DFT results

According to DFT-r2SCAN, a hexagonal NiTe(10-10) slab (terminated by Te over 2 Ni) has a magnetic moment within the atomic spheres of the uppermost Ni atoms of 0.17 Bohr magnetons.
At the DFT-r2SCAN level, an orthorhombic Fe2B7(100) slab (Pbam, no. 55) (terminated by Fe over 3 B) shows a magnetic moment within the atomic spheres of the uppermost Fe atoms of 1.82 Bohr magnetons.
According to DFT-r2SCAN, a cubic TaFeCoGa(100) slab (F-43m, no. 216) (terminated by a half-occupied layer of FeCo over TaGa) has a magnetic moment within the atomic spheres of the uppermost Co atoms of 1.51 Bohr magnetons and a magnetic moment within the atomic spheres of the uppermost Fe atoms of 2.90 Bohr magnetons.
At the DFT-r2SCAN level, the (001) surface of MnFeAl2 (Pmmm) (ending in half a plane of Mn over Al) shows a magnetic moment within the atomic spheres of the uppermost Mn atoms of 3.87 Bohr magnetons and a magnetic moment within the atomic spheres of the uppermost Fe atoms of 2.17 Bohr magnetons.
At the r²SCAN+rVV10 level, a monoclinic Gd3MnI3(10-1) slab (P21/m, no. 11) (terminated by I over I and Gd) shows a magnetic moment within the atomic spheres of the uppermost Gd atoms of 7.40 Bohr magnetons and a magnetic moment within the atomic spheres of the uppermost Mn atoms of 3.43 Bohr magnetons.
At the DFT-r2SCAN level, the (102) surface of EuBi2O4Br (P4/mmm) (ending in O over O and Bi) shows a magnetic moment within the atomic spheres of the uppermost Eu atoms of 5.98 Bohr magnetons.
At the DFT-r2SCAN level, a triclinic V7O13(001) slab (P-1, no. 2) (terminated by O over V2O, O and O) shows a magnetic moment within the atomic spheres of the uppermost V atoms of 0.81 Bohr magnetons.
According to r²SCAN+rVV10, the (0001) surface of RbYbS2 (R-3m) (ending in half a plane of Rb over S) has a magnetic moment within the atomic spheres of the uppermost Yb atoms of 0.76 Bohr magnetons.
According to DFT-r2SCAN, an orthorhombic MoRuP(001) slab (Pnma, no. 62) (terminated by Mo over P) has a magnetic moment within the atomic spheres of the uppermost Mo atoms of 0.24 Bohr magnetons.
At the r²SCAN+U level, a triclinic Mn(PO4)F(100) slab (P-1, no. 2) (terminated by a half-occupied layer of Mn over F) shows a magnetic moment within the atomic spheres of the uppermost Mn atoms of 3.16 Bohr magnetons.
At the DFT-r2SCAN level, a tetragonal Fe2Pd3Au(100) slab (P4/mmm, no. 123) (terminated by a half-occupied layer of Pd over Fe2Au) shows a magnetic moment within the atomic spheres of the uppermost Pd atoms of 0.30 Bohr magnetons and a magnetic moment within the atomic spheres of the uppermost Fe atoms of 3.35 Bohr magnetons.
At the DFT-r2SCAN level, a tetragonal GeV4S8(110) slab (I-4m2, no. 119) (terminated by 2 S over 2 S and 2 V) shows a magnetic moment within the atomic spheres of the uppermost V atoms of 1.31 Bohr magnetons.
According to r²SCAN+U, a monoclinic FeIn3Ti2O10(100) slab (P21, no. 4) (terminated by O over O and 2 O) has a magnetic moment within the atomic spheres of the uppermost Fe atoms of 3.87 Bohr magnetons.
According to DFT-r2SCAN, an orthorhombic MnCoB3(010) slab (Cmcm, no. 63) (terminated by Co over B) has a magnetic moment within the atomic spheres of the uppermost Co atoms of 1.11 Bohr magnetons and a magnetic moment within the atomic spheres of the uppermost Mn atoms of 2.53 Bohr magnetons.
According to DFT-r2SCAN, a monoclinic Sc2FeGe2(001) slab (C2/m, no. 12) (terminated by Sc over Ge) has a magnetic moment within the atomic spheres of the uppermost Fe atoms of 2.44 Bohr magnetons.
According to DFT-r2SCAN, a tetragonal ZrCr2(110) slab (I41/amd, no. 141) (terminated by a half-occupied layer of Cr over Zr) has a magnetic moment within the atomic spheres of the uppermost Cr atoms of 3.40 Bohr magnetons.
At the r²SCAN+U level, a tetragonal Sr2MnTeO6(121) slab (I4/m, no. 87) (terminated by a half-occupied layer of Te over SrO) shows a magnetic moment within the atomic spheres of the uppermost Mn atoms of 3.09 Bohr magnetons.
At the DFT-r2SCAN level, a hexagonal Mg2MoB6(10-10) slab (P6/mmm, no. 191) (terminated by MgB2 over MoB2) shows a magnetic moment within the atomic spheres of the uppermost Mo atoms of 0.02 Bohr magnetons.
According to DFT-r2SCAN, a cubic Cr3Rh(110) slab (Pm-3n, no. 223) (terminated by a half-occupied layer of Rh over Cr) has a magnetic moment within the atomic spheres of the uppermost Cr atoms of 3.33 Bohr magnetons.
At the r²SCAN+U level, a double perovskite Sr2NiTeO6(20-1) slab (C2/m, no. 12) (terminated by a half-occupied layer of Ni over SrO2) shows a magnetic moment within the atomic spheres of the uppermost Ni atoms of 1.53 Bohr magnetons.
According to DFT-r2SCAN, an orthorhombic Cu2MnGeSe4(110) slab (Pmn21, no. 31) (terminated by MnSe over CuSe) has a magnetic moment within the atomic spheres of the uppermost Mn atoms of 4.23 Bohr magnetons.
At the DFT-r2SCAN level, a monoclinic LaCuMgFeO6(010) slab (Pc, no. 7) (terminated by 2 O over MgO) shows a magnetic moment within the atomic spheres of the uppermost Fe atoms of 2.23 Bohr magnetons and a magnetic moment within the atomic spheres of the uppermost Cu atoms of 0.45 Bohr magnetons.
At the r²SCAN+rVV10 level, a cubic Cs2TaCl6(110) slab (Fm-3m, no. 225) (terminated by 2 Cl over Cs2TaCl2) shows a magnetic moment within the atomic spheres of the uppermost Ta atoms of 0.53 Bohr magnetons.
At the r²SCAN+U level, the (10-14) surface of SrCo(SeO4)2 (R-3) (ending in O over O and O) shows a magnetic moment within the atomic spheres of the uppermost Co atoms of 2.58 Bohr magnetons.